Task: estimate the DD-PBE0 on HSE06 geometries result for Ti_Hf-F_i in monoclinic HfO2 (charge -2, spin 1/2, about C1 symmetry, nucleus: Hf with 7 O at 2.06 to 2.24 Å, 3.37 Å from the atom with the most spin) (remark: hardly checked against measurements for such a metal; the isotropic part lacks core polarization).
Answer: A_iso(¹⁷⁷Hf) 6.74 MHz and ¹⁷⁷Hf anisotropic hyperfine parameter b (A∥ = a + 2b) -0.20 MHz